r2SCAN+rVV10 gives Ni3Si2 [R-3m] a volume of 11.9 Å³/atom. HSE06 predicts that triclinic CuHg2InTeS3 [P1] (on the lattice of CuHg2GaTeS3) has a calculated lowest direct band-gap energy E_dir of 0.774 eV. HSE06 predicts that Ni2AuCd [P4/mmm] (+0.5% uniaxial strain along [100]) has a N(E) within ~0.2 eV of E_F of 0.346 states/eV per atom, a Fermi velocity averaged over the Fermi surface of 6.808 10⁵ m/s, a strain-induced change in total energy of 0.099 meV atom⁻¹ and a uniaxial stress σ (positive in tension) of 0.407 GPa. LDA predicts that rhombohedral Sr3Y4O9 [R3] (remark: doubtful: it includes the strain energy of another functional's geometry) has an enthalpy of formation of -3.56 eV atom⁻¹.